Relaxed structures from a DFT study of these cases:
- a layer of atomic H on the Pd(111) surface; 15.1 H atoms/nm²
- subsurface interstitial H under the Pd(111) surface
- inward diffusion of H at the Pd(111) surface
- outward diffusion of H at the Pd(111) surface
- the transition state for diffusion of H into the Pd(111) surface

They can include metastable forms, forms that only their symmetry keeps from distorting, and reference structures, such as a clean host or a free molecule. Many lattices were held, and may come from another functional. Learned potentials proposed many of the starting structures, and made any amorphous part.

A slab (9 H and 54 Pd atoms), relaxed in rev-vdW-DF2 with the first 18 atoms held:
63
Lattice="8.2915 0 0 -4.1457 7.1806 0 0 0 24.8" pbc="T T F"
Pd 0 1.596 5.5
Pd 2.764 1.596 5.5
Pd 5.528 1.596 5.5
Pd -1.382 3.989 5.5
Pd 1.382 3.989 5.5
Pd 4.146 3.989 5.5
Pd -2.764 6.383 5.5
Pd 0 6.383 5.5
Pd 2.764 6.383 5.5
Pd 1.382 0.798 7.757
Pd 4.146 0.798 7.757
Pd 6.91 0.798 7.757
Pd 0 3.191 7.757
Pd 2.764 3.191 7.757
Pd 5.528 3.191 7.757
Pd -1.382 5.585 7.757
Pd 1.382 5.585 7.757
Pd 4.146 5.585 7.757
Pd 2.762 0 10.004
Pd 5.526 0 10.004
Pd 8.29 0 10.004
Pd 1.38 2.394 10.004
Pd 4.144 2.394 10.004
Pd 6.908 2.394 10.004
Pd -0.001 4.787 10.004
Pd 2.762 4.787 10.004
Pd 5.526 4.787 10.004
Pd -0.002 1.596 12.257
Pd 2.761 1.596 12.257
Pd 5.525 1.596 12.257
Pd -1.384 3.99 12.257
Pd 1.38 3.99 12.257
Pd 4.143 3.99 12.257
Pd -2.766 6.383 12.257
Pd -0.002 6.383 12.257
Pd 2.761 6.383 12.257
Pd 1.38 0.798 14.534
Pd 4.144 0.798 14.534
Pd 6.908 0.798 14.534
Pd -0.002 3.191 14.534
Pd 2.762 3.191 14.533
Pd 5.526 3.192 14.534
Pd -1.384 5.585 14.534
Pd 1.38 5.585 14.533
Pd 4.144 5.585 14.534
Pd 2.761 -0.001 16.841
Pd 5.525 -0.001 16.841
Pd 8.289 0 16.841
Pd 1.379 2.393 16.841
Pd 4.143 2.393 16.841
Pd 6.907 2.393 16.841
Pd -0.002 4.787 16.841
Pd 2.761 4.787 16.841
Pd 5.525 4.787 16.841
H -0.001 1.594 17.697
H 2.763 1.594 17.696
H 5.527 1.594 17.697
H -1.383 3.987 17.697
H 1.381 3.987 17.696
H 4.144 3.987 17.696
H -2.765 6.381 17.697
H -0.001 6.381 17.697
H 2.762 6.38 17.697

A slab (9 H and 54 Pd atoms), relaxed in rev-vdW-DF2 with the first 18 atoms held:
63
Lattice="8.2915 0 0 -4.1457 7.1806 0 0 0 24.8" pbc="T T F"
Pd 0 1.596 5.5
Pd 2.764 1.596 5.5
Pd 5.528 1.596 5.5
Pd -1.382 3.989 5.5
Pd 1.382 3.989 5.5
Pd 4.146 3.989 5.5
Pd -2.764 6.383 5.5
Pd 0 6.383 5.5
Pd 2.764 6.383 5.5
Pd 1.382 0.798 7.757
Pd 4.146 0.798 7.757
Pd 6.91 0.798 7.757
Pd 0 3.191 7.757
Pd 2.764 3.191 7.757
Pd 5.528 3.191 7.757
Pd -1.382 5.585 7.757
Pd 1.382 5.585 7.757
Pd 4.146 5.585 7.757
Pd 2.763 0 10.003
Pd 5.527 0 10.002
Pd 8.29 0 10.003
Pd 1.381 2.394 10.003
Pd 4.145 2.394 10.003
Pd 6.908 2.394 10.003
Pd -0.001 4.787 10.003
Pd 2.763 4.787 10.003
Pd 5.527 4.787 10.003
Pd -0.001 1.595 12.253
Pd 2.763 1.596 12.253
Pd 5.527 1.595 12.253
Pd -1.383 3.989 12.253
Pd 1.381 3.989 12.253
Pd 4.145 3.989 12.253
Pd -2.765 6.383 12.253
Pd -0.001 6.383 12.253
Pd 2.763 6.383 12.253
Pd 1.383 0.798 14.522
Pd 4.146 0.798 14.522
Pd 6.91 0.798 14.522
Pd 0.001 3.191 14.522
Pd 2.765 3.191 14.522
Pd 5.529 3.191 14.522
Pd -1.381 5.585 14.522
Pd 1.383 5.585 14.522
Pd 4.147 5.585 14.522
Pd 0.001 0 16.86
Pd 2.765 0 16.86
Pd 5.529 0 16.86
Pd -1.38 2.394 16.86
Pd 1.383 2.394 16.86
Pd 4.147 2.394 16.86
Pd -2.763 4.787 16.86
Pd 0.002 4.787 16.86
Pd 2.765 4.787 16.86
H 1.383 0.794 17.719
H 4.146 0.796 17.719
H 6.91 0.796 17.719
H 0.002 3.189 17.719
H 2.765 3.19 17.719
H 5.529 3.189 17.719
H -1.38 5.582 17.719
H 1.383 5.584 17.719
H 4.147 5.582 17.719

A slab (9 H and 54 Pd atoms), relaxed in rev-vdW-DF2 with the first 18 atoms held:
63
Lattice="8.2915 0 0 -4.1457 7.1806 0 0 0 24.8" pbc="T T F"
Pd 0 1.596 5.5
Pd 2.764 1.596 5.5
Pd 5.528 1.596 5.5
Pd -1.382 3.989 5.5
Pd 1.382 3.989 5.5
Pd 4.146 3.989 5.5
Pd -2.764 6.383 5.5
Pd 0 6.383 5.5
Pd 2.764 6.383 5.5
Pd 1.382 0.798 7.757
Pd 4.146 0.798 7.757
Pd 6.91 0.798 7.757
Pd 0 3.191 7.757
Pd 2.764 3.191 7.757
Pd 5.528 3.191 7.757
Pd -1.382 5.585 7.757
Pd 1.382 5.585 7.757
Pd 4.146 5.585 7.757
Pd 2.763 0 10.005
Pd 1.382 2.394 10.005
Pd 4.145 2.393 10.005
Pd 6.909 2.392 10.002
Pd 0.001 4.788 10.002
Pd 2.763 4.789 10.003
Pd 5.525 4.788 10.002
Pd 1.383 7.18 10.003
Pd 4.144 7.18 10.003
Pd -1.382 3.99 12.247
Pd 0.001 1.594 12.257
Pd 2.763 1.596 12.266
Pd 5.526 1.594 12.257
Pd 1.384 3.989 12.257
Pd 4.143 3.989 12.257
Pd -2.765 6.385 12.257
Pd 0 6.385 12.257
Pd 2.763 6.383 12.264
Pd 1.381 0.798 14.546
Pd 4.146 0.798 14.546
Pd 6.909 0.788 14.534
Pd 0.019 3.18 14.527
Pd 2.764 3.192 14.546
Pd 5.508 3.18 14.527
Pd -1.382 5.608 14.527
Pd 1.39 5.59 14.535
Pd 4.138 5.589 14.535
H -1.38 3.986 15.544
Pd 0 0 16.861
Pd 2.765 0.001 16.864
Pd 5.528 0 16.861
Pd -1.382 2.398 16.858
Pd 1.382 2.393 16.862
Pd 4.146 2.393 16.864
Pd -2.759 4.785 16.858
Pd -0.004 4.784 16.859
Pd 2.764 4.786 16.861
H -0.009 1.61 17.714
H 2.762 1.599 17.713
H 5.534 1.61 17.715
H 1.366 3.991 17.714
H 4.158 3.99 17.714
H -2.757 6.373 17.714
H -0.008 6.371 17.715
H 2.763 6.385 17.713

A slab (9 H and 54 Pd atoms), relaxed in rev-vdW-DF2 with the first 18 atoms held:
63
Lattice="8.2915 0 0 -4.1457 7.1806 0 0 0 24.8" pbc="T T F"
Pd 0 1.596 5.5
Pd 2.764 1.596 5.5
Pd 5.528 1.596 5.5
Pd -1.382 3.989 5.5
Pd 1.382 3.989 5.5
Pd 4.146 3.989 5.5
Pd -2.764 6.383 5.5
Pd 0 6.383 5.5
Pd 2.764 6.383 5.5
Pd 1.382 0.798 7.757
Pd 4.146 0.798 7.757
Pd 6.91 0.798 7.757
Pd 0 3.191 7.757
Pd 2.764 3.191 7.757
Pd 5.528 3.191 7.757
Pd -1.382 5.585 7.757
Pd 1.382 5.585 7.757
Pd 4.146 5.585 7.757
Pd 2.763 0 10.002
Pd -1.382 2.394 10.002
Pd 1.382 2.394 9.995
Pd 4.145 2.395 10.002
Pd -2.764 4.788 10.006
Pd 0 4.787 10.002
Pd 2.764 4.789 10.005
Pd 1.383 7.18 10.006
Pd 4.144 7.18 10.005
Pd 0.005 1.598 12.251
Pd 2.761 1.598 12.253
Pd 5.528 1.597 12.254
Pd -1.38 3.989 12.256
Pd 1.383 3.985 12.251
Pd 4.146 3.988 12.258
Pd -2.763 6.384 12.258
Pd -0.001 6.383 12.254
Pd 2.765 6.382 12.266
Pd 1.382 0.797 14.54
Pd 4.111 0.819 14.53
Pd 6.946 0.819 14.53
Pd 0 3.193 14.534
Pd 2.766 3.194 14.54
Pd 5.528 3.197 14.533
Pd 1.383 5.545 14.53
Pd -1.385 5.584 14.533
Pd 4.15 5.584 14.537
H 1.387 7.178 15.271
Pd -1.383 2.421 16.835
Pd 1.376 2.399 16.842
Pd -2.745 4.778 16.826
Pd -0.022 4.777 16.834
Pd 0 0.002 16.865
Pd 4.153 2.4 16.854
Pd 2.764 4.789 16.865
Pd -1.383 7.173 16.854
Pd 5.524 0.004 17.088
H -0.023 1.622 17.696
H 2.763 1.598 17.691
H 1.349 3.999 17.695
H 4.175 4 17.694
H -2.757 6.355 17.694
H 5.552 1.71 17.763
H -0.086 6.306 17.763
H 2.837 6.342 17.776

A slab (9 H and 54 Pd atoms), relaxed in rev-vdW-DF2 with the first 18 atoms held:
63
Lattice="8.2915 0 0 -4.1457 7.1806 0 0 0 24.8" pbc="T T F"
Pd 0 1.596 5.5
Pd 2.764 1.596 5.5
Pd 5.528 1.596 5.5
Pd -1.382 3.989 5.5
Pd 1.382 3.989 5.5
Pd 4.146 3.989 5.5
Pd -2.764 6.383 5.5
Pd 0 6.383 5.5
Pd 2.764 6.383 5.5
Pd 1.382 0.798 7.757
Pd 4.146 0.798 7.757
Pd 6.91 0.798 7.757
Pd 0 3.191 7.757
Pd 2.764 3.191 7.757
Pd 5.528 3.191 7.757
Pd -1.382 5.585 7.757
Pd 1.382 5.585 7.757
Pd 4.146 5.585 7.757
Pd 2.764 0.003 10.001
Pd 5.531 0.001 10.004
Pd 8.288 0.001 10.004
Pd 1.383 2.395 10.006
Pd 4.145 2.395 10.006
Pd 6.91 2.39 10.002
Pd 0.002 4.787 10.002
Pd 2.764 4.79 10.009
Pd 5.525 4.787 10.002
Pd -1.382 3.981 12.244
Pd -2.77 6.389 12.247
Pd 0.006 6.389 12.246
Pd 0.002 1.599 12.262
Pd 2.764 1.597 12.267
Pd 5.526 1.599 12.261
Pd 1.381 3.992 12.264
Pd 4.146 3.992 12.264
Pd 2.764 6.386 12.269
Pd 1.383 0.802 14.548
Pd 4.146 0.802 14.547
Pd 6.91 0.8 14.537
Pd 0.006 3.191 14.543
Pd 2.764 3.196 14.546
Pd 5.523 3.191 14.542
Pd -1.381 5.585 14.457
Pd 1.387 5.59 14.545
Pd 4.141 5.59 14.545
H -1.381 5.556 16.185
Pd -1.381 2.424 16.828
Pd -0.007 0.014 16.855
Pd 2.766 0.023 16.939
Pd 5.537 0.013 16.855
Pd 1.383 2.395 16.858
Pd 4.148 2.395 16.858
Pd 0.035 4.763 16.917
Pd 2.765 4.789 16.873
Pd 5.495 4.764 16.914
H -0.024 1.633 17.701
H 5.554 1.632 17.701
H -2.824 6.392 17.745
H 0.061 6.391 17.746
H 2.764 6.392 17.715
H 2.765 1.628 17.753
H 1.404 3.962 17.763
H 4.125 3.963 17.761

A slab (9 H and 54 Pd atoms), relaxed in rev-vdW-DF2 with the first 18 atoms held:
63
Lattice="8.2915 0 0 -4.1457 7.1806 0 0 0 24.8" pbc="T T F"
Pd 0 1.596 5.5
Pd 2.764 1.596 5.5
Pd 5.528 1.596 5.5
Pd -1.382 3.989 5.5
Pd 1.382 3.989 5.5
Pd 4.146 3.989 5.5
Pd -2.764 6.383 5.5
Pd 0 6.383 5.5
Pd 2.764 6.383 5.5
Pd 1.382 0.798 7.757
Pd 4.146 0.798 7.757
Pd 6.91 0.798 7.757
Pd 0 3.191 7.757
Pd 2.764 3.191 7.757
Pd 5.528 3.191 7.757
Pd -1.382 5.585 7.757
Pd 1.382 5.585 7.757
Pd 4.146 5.585 7.757
Pd 0.001 0 10.005
Pd 2.762 0.001 10.002
Pd -1.38 2.394 10.003
Pd 1.382 2.393 10.003
Pd 4.144 2.394 10.002
Pd -2.764 4.787 10.007
Pd 0.001 4.785 10.003
Pd 2.764 4.786 10.005
Pd 1.384 7.179 9.998
Pd 0.005 1.599 12.26
Pd 2.758 1.599 12.261
Pd 5.526 1.613 12.252
Pd -1.383 3.99 12.26
Pd 1.381 3.983 12.26
Pd 4.146 3.988 12.261
Pd -2.763 6.383 12.261
Pd -0.016 6.375 12.252
Pd 2.781 6.373 12.261
H 1.401 7.17 13.413
Pd 1.379 0.797 14.543
Pd -0.003 3.193 14.538
Pd 2.763 3.194 14.543
Pd 5.526 3.2 14.544
Pd -1.39 5.583 14.544
Pd 4.151 5.582 14.547
Pd 4.127 0.809 14.564
Pd 6.922 0.808 14.565
Pd 1.38 5.569 14.565
Pd -1.385 2.421 16.843
Pd 1.373 2.399 16.846
Pd -2.748 4.778 16.839
Pd -0.025 4.776 16.843
Pd -0.001 0.001 16.87
Pd 5.523 0.003 16.889
Pd 4.148 2.401 16.86
Pd 2.763 4.787 16.869
Pd -1.387 7.175 16.86
H -0.023 1.623 17.702
H 2.757 1.6 17.698
H 5.548 1.626 17.711
H 1.348 3.997 17.701
H 4.18 4.001 17.711
H -2.758 6.347 17.711
H -0.017 6.35 17.711
H 2.766 6.382 17.722

A slab (9 H and 54 Pd atoms), relaxed in rev-vdW-DF2 with the first 18 atoms held:
63
Lattice="8.2915 0 0 -4.1457 7.1806 0 0 0 24.8" pbc="T T F"
Pd 0 1.596 5.5
Pd 2.764 1.596 5.5
Pd 5.528 1.596 5.5
Pd -1.382 3.989 5.5
Pd 1.382 3.989 5.5
Pd 4.146 3.989 5.5
Pd -2.764 6.383 5.5
Pd 0 6.383 5.5
Pd 2.764 6.383 5.5
Pd 1.382 0.798 7.757
Pd 4.146 0.798 7.757
Pd 6.91 0.798 7.757
Pd 0 3.191 7.757
Pd 2.764 3.191 7.757
Pd 5.528 3.191 7.757
Pd -1.382 5.585 7.757
Pd 1.382 5.585 7.757
Pd 4.146 5.585 7.757
Pd 0.005 0.004 9.999
Pd 2.759 0.003 9.997
Pd 5.529 0.002 10.005
Pd -1.382 2.393 10.013
Pd 1.382 2.388 9.997
Pd 4.146 2.394 10.011
Pd -2.764 4.788 10.012
Pd -0.002 4.786 10.003
Pd 2.766 4.788 10.005
Pd 1.38 3.929 12.25
Pd -0.054 6.413 12.25
Pd -0.001 1.597 12.271
Pd 2.763 1.596 12.271
Pd 5.526 1.601 12.272
Pd -1.387 3.987 12.273
Pd 4.148 3.987 12.272
Pd -2.764 6.383 12.27
Pd 2.816 6.414 12.258
H 1.377 5.584 12.906
Pd 1.381 0.798 14.553
Pd 4.146 0.801 14.567
Pd 6.906 0.8 14.563
Pd -0.006 3.192 14.565
Pd 2.766 3.193 14.566
Pd 5.526 3.191 14.553
Pd -1.385 5.581 14.565
Pd 4.145 5.583 14.563
Pd 1.379 5.585 14.663
Pd 0 0.001 16.871
Pd 5.528 0.008 16.924
Pd -1.385 2.416 16.852
Pd 1.376 2.398 16.866
Pd 4.152 2.399 16.867
Pd -2.747 4.775 16.851
Pd -0.027 4.772 16.903
Pd 2.769 4.786 16.923
Pd -1.381 7.174 16.867
H -0.02 1.618 17.712
H 2.764 1.597 17.709
H 5.542 1.642 17.738
H 1.358 3.983 17.741
H 4.19 3.983 17.737
H -2.757 6.358 17.711
H -0.02 6.368 17.741
H 2.775 6.393 17.753

A slab (9 H and 54 Pd atoms), relaxed in rev-vdW-DF2 with the first 18 atoms held:
63
Lattice="8.2915 0 0 -4.1457 7.1806 0 0 0 24.8" pbc="T T F"
Pd 0 1.596 5.5
Pd 2.764 1.596 5.5
Pd 5.528 1.596 5.5
Pd -1.382 3.989 5.5
Pd 1.382 3.989 5.5
Pd 4.146 3.989 5.5
Pd -2.764 6.383 5.5
Pd 0 6.383 5.5
Pd 2.764 6.383 5.5
Pd 1.382 0.798 7.757
Pd 4.146 0.798 7.757
Pd 6.91 0.798 7.757
Pd 0 3.191 7.757
Pd 2.764 3.191 7.757
Pd 5.528 3.191 7.757
Pd -1.382 5.585 7.757
Pd 1.382 5.585 7.757
Pd 4.146 5.585 7.757
Pd -1.379 2.394 10.003
Pd 1.38 2.395 10.002
Pd 4.146 2.394 9.995
Pd -2.762 4.789 10.003
Pd 0.001 4.788 10.004
Pd 2.762 4.791 10.006
Pd -1.382 7.178 10.002
Pd 1.384 7.178 10.006
Pd 4.144 7.18 10.01
Pd 0 1.596 12.262
Pd 2.746 1.586 12.253
Pd 5.544 1.587 12.253
Pd -1.376 3.993 12.258
Pd 1.376 3.992 12.26
Pd 4.146 4.008 12.252
Pd -2.764 6.383 12.262
Pd 0 6.377 12.26
Pd 2.765 6.383 12.277
H 4.131 2.384 13.345
Pd 1.374 0.794 14.55
Pd 6.916 0.794 14.55
Pd 0.001 3.189 14.539
Pd -1.383 5.587 14.539
Pd 1.384 5.586 14.544
Pd 4.145 5.593 14.55
Pd 4.146 0.78 14.567
Pd 2.749 3.2 14.567
Pd 5.543 3.2 14.56
Pd -1.38 2.415 16.842
Pd -2.744 4.778 16.842
Pd -0.02 4.775 16.83
Pd 0.001 0 16.869
Pd 1.374 2.396 16.861
Pd 4.152 2.397 16.88
Pd 2.763 4.788 16.871
Pd -1.384 7.173 16.861
Pd 1.383 7.18 16.871
H -0.026 1.615 17.711
H 2.76 1.594 17.708
H 5.558 1.615 17.712
H 1.345 4 17.703
H 4.18 4.003 17.712
H -0.01 6.346 17.703
H -2.759 6.351 17.712
H 2.769 6.384 17.723

A slab (9 H and 54 Pd atoms), relaxed in rev-vdW-DF2 with the first 18 atoms held:
63
Lattice="8.2915 0 0 -4.1457 7.1806 0 0 0 24.8" pbc="T T F"
Pd 0 1.596 5.5
Pd 2.764 1.596 5.5
Pd 5.528 1.596 5.5
Pd -1.382 3.989 5.5
Pd 1.382 3.989 5.5
Pd 4.146 3.989 5.5
Pd -2.764 6.383 5.5
Pd 0 6.383 5.5
Pd 2.764 6.383 5.5
Pd 1.382 0.798 7.757
Pd 4.146 0.798 7.757
Pd 6.91 0.798 7.757
Pd 0 3.191 7.757
Pd 2.764 3.191 7.757
Pd 5.528 3.191 7.757
Pd -1.382 5.585 7.757
Pd 1.382 5.585 7.757
Pd 4.146 5.585 7.757
Pd -0.001 0 10.003
Pd 2.765 0.001 10.005
Pd 5.53 0 10.003
Pd -1.381 2.392 10.002
Pd 1.383 2.394 10.004
Pd 4.146 2.394 10.005
Pd -2.764 4.788 10.002
Pd 0.003 4.789 10.002
Pd 2.765 4.79 10.003
Pd -1.38 3.991 12.245
Pd 0.004 1.596 12.255
Pd 2.766 1.597 12.262
Pd 5.528 1.596 12.255
Pd 1.386 3.99 12.255
Pd 4.146 3.99 12.256
Pd -2.762 6.386 12.255
Pd 0.002 6.386 12.255
Pd 2.766 6.384 12.26
Pd 1.384 0.799 14.54
Pd 4.148 0.8 14.54
Pd 6.911 0.79 14.527
Pd 0.018 3.184 14.52
Pd 2.767 3.194 14.54
Pd 5.515 3.185 14.522
Pd -1.38 5.604 14.522
Pd 1.392 5.591 14.527
Pd 4.139 5.592 14.527
H -1.381 3.992 15.671
Pd -1.38 2.395 16.844
Pd -2.764 4.79 16.846
Pd 0.002 4.79 16.845
Pd 0.002 0.003 16.856
Pd 2.766 0.004 16.854
Pd 5.529 0.002 16.856
Pd 1.385 2.395 16.852
Pd 4.146 2.395 16.854
Pd 2.765 4.789 16.856
H -0.007 1.614 17.704
H 2.765 1.599 17.704
H 5.54 1.613 17.704
H 1.366 3.992 17.704
H 4.164 3.993 17.705
H -2.754 6.37 17.705
H -0.007 6.369 17.704
H 2.766 6.385 17.707

A slab (9 H and 54 Pd atoms), relaxed in rev-vdW-DF2 with the first 18 atoms held:
63
Lattice="8.2915 0 0 -4.1457 7.1806 0 0 0 24.8" pbc="T T F"
Pd 0 1.596 5.5
Pd 2.764 1.596 5.5
Pd 5.528 1.596 5.5
Pd -1.382 3.989 5.5
Pd 1.382 3.989 5.5
Pd 4.146 3.989 5.5
Pd -2.764 6.383 5.5
Pd 0 6.383 5.5
Pd 2.764 6.383 5.5
Pd 1.382 0.798 7.757
Pd 4.146 0.798 7.757
Pd 6.91 0.798 7.757
Pd 0 3.191 7.757
Pd 2.764 3.191 7.757
Pd 5.528 3.191 7.757
Pd -1.382 5.585 7.757
Pd 1.382 5.585 7.757
Pd 4.146 5.585 7.757
Pd 0 0 10.003
Pd 2.764 0 10.003
Pd 5.527 0 10.003
Pd -1.382 2.394 10.003
Pd 1.382 2.394 10.003
Pd 4.146 2.394 10.003
Pd -2.764 4.787 10.003
Pd 0 4.787 10.003
Pd 2.764 4.787 10.003
Pd 0 1.596 12.255
Pd 2.764 1.596 12.255
Pd 5.527 1.596 12.255
Pd -1.382 3.99 12.256
Pd 1.382 3.99 12.255
Pd 4.145 3.99 12.255
Pd -2.764 6.383 12.255
Pd 0 6.383 12.255
Pd 2.764 6.383 12.255
Pd 1.382 0.798 14.529
Pd 4.145 0.798 14.529
Pd 6.909 0.798 14.529
Pd 0 3.192 14.529
Pd 2.763 3.192 14.529
Pd 5.527 3.192 14.529
Pd -1.382 5.585 14.529
Pd 1.382 5.585 14.529
Pd 4.146 5.585 14.529
Pd 0 0.001 16.833
Pd 2.764 0.001 16.833
Pd 5.528 0.001 16.832
Pd -1.382 2.394 16.835
Pd 1.381 2.394 16.834
Pd 4.145 2.394 16.833
Pd -2.764 4.788 16.835
Pd 0 4.788 16.834
Pd 2.764 4.788 16.833
H 0 1.597 17.689
H 2.764 1.596 17.688
H 5.526 1.597 17.689
H -1.382 3.99 17.691
H 1.381 3.989 17.689
H 4.145 3.989 17.689
H -2.763 6.384 17.689
H -0.001 6.384 17.688
H 2.763 6.384 17.687

A slab (9 H and 54 Pd atoms), relaxed in rev-vdW-DF2 with the first 18 atoms held:
63
Lattice="8.2915 0 0 -4.1457 7.1806 0 0 0 24.8" pbc="T T F"
Pd 0 1.596 5.5
Pd 2.764 1.596 5.5
Pd 5.528 1.596 5.5
Pd -1.382 3.989 5.5
Pd 1.382 3.989 5.5
Pd 4.146 3.989 5.5
Pd -2.764 6.383 5.5
Pd 0 6.383 5.5
Pd 2.764 6.383 5.5
Pd 1.382 0.798 7.757
Pd 4.146 0.798 7.757
Pd 6.91 0.798 7.757
Pd 0 3.191 7.757
Pd 2.764 3.191 7.757
Pd 5.528 3.191 7.757
Pd -1.382 5.585 7.757
Pd 1.382 5.585 7.757
Pd 4.146 5.585 7.757
Pd 0.007 0.004 9.993
Pd 2.764 0 10.006
Pd 5.52 0.004 9.993
Pd -1.382 2.393 10.009
Pd 1.382 2.393 10.006
Pd 4.145 2.393 10.006
Pd -2.764 4.787 10.009
Pd 0 4.787 10.009
Pd 2.764 4.778 9.993
Pd 2.764 6.383 12.19
Pd 0.003 1.599 12.264
Pd 2.764 1.595 12.265
Pd 5.524 1.599 12.264
Pd -1.382 3.989 12.267
Pd 1.381 3.985 12.264
Pd 4.147 3.985 12.264
Pd -2.759 6.384 12.264
Pd -0.005 6.384 12.264
H 2.764 6.382 13.956
Pd 1.385 0.799 14.548
Pd 4.143 0.799 14.548
Pd 2.763 3.188 14.548
Pd 6.909 0.86 14.585
Pd -0.002 3.192 14.55
Pd 5.529 3.192 14.55
Pd -1.382 5.582 14.55
Pd 1.328 5.553 14.586
Pd 4.199 5.553 14.586
Pd 0.001 0 16.89
Pd 5.526 0.001 16.89
Pd -1.382 2.423 16.872
Pd 1.375 2.397 16.852
Pd 4.152 2.397 16.852
Pd -2.738 4.772 16.872
Pd -0.026 4.772 16.873
Pd 2.763 4.784 16.89
Pd -1.382 7.172 16.851
H -0.012 1.619 17.719
H 2.764 1.595 17.694
H 5.539 1.62 17.719
H 1.354 3.987 17.719
H 4.173 3.987 17.719
H -2.749 6.36 17.718
H -0.015 6.36 17.719
H 2.764 6.382 17.738

A slab (9 H and 54 Pd atoms), relaxed in rev-vdW-DF2 with the first 18 atoms held:
63
Lattice="8.2915 0 0 -4.1457 7.1806 0 0 0 24.8" pbc="T T F"
Pd 0 1.596 5.5
Pd 2.764 1.596 5.5
Pd 5.528 1.596 5.5
Pd -1.382 3.989 5.5
Pd 1.382 3.989 5.5
Pd 4.146 3.989 5.5
Pd -2.764 6.383 5.5
Pd 0 6.383 5.5
Pd 2.764 6.383 5.5
Pd 1.382 0.798 7.757
Pd 4.146 0.798 7.757
Pd 6.91 0.798 7.757
Pd 0 3.191 7.757
Pd 2.764 3.191 7.757
Pd 5.528 3.191 7.757
Pd -1.382 5.585 7.757
Pd 1.382 5.585 7.757
Pd 4.146 5.585 7.757
Pd 0 0 10.004
Pd 2.764 0.001 9.999
Pd 5.528 0 10.004
Pd -1.382 2.393 10.004
Pd 1.383 2.393 9.999
Pd 4.145 2.393 9.999
Pd -2.764 4.787 10.004
Pd 0 4.787 10.004
Pd 2.764 4.788 10.004
Pd 0.004 1.598 12.254
Pd 2.764 1.596 12.257
Pd 5.524 1.597 12.254
Pd -1.382 3.989 12.257
Pd 1.382 3.985 12.254
Pd 4.145 3.985 12.254
Pd -2.761 6.385 12.254
Pd -0.003 6.385 12.253
Pd 2.764 6.383 12.256
Pd 1.386 0.801 14.537
Pd 4.141 0.801 14.537
Pd 6.91 0.836 14.528
Pd 0 3.192 14.536
Pd 2.764 3.186 14.537
Pd 5.528 3.192 14.536
Pd -1.382 5.585 14.536
Pd 1.35 5.567 14.528
Pd 4.178 5.567 14.528
H 2.764 6.383 15.27
Pd -1.382 2.422 16.84
Pd 1.375 2.398 16.843
Pd 4.152 2.398 16.843
Pd -2.74 4.775 16.84
Pd -0.024 4.775 16.84
Pd -1.382 7.174 16.843
Pd 0.003 0.003 16.895
Pd 5.523 0.003 16.895
Pd 2.763 4.784 16.895
H -0.019 1.628 17.707
H 2.764 1.597 17.684
H 5.546 1.628 17.707
H 1.345 3.991 17.707
H 4.182 3.991 17.707
H -2.746 6.352 17.707
H -0.018 6.352 17.707
H 2.763 6.384 17.765
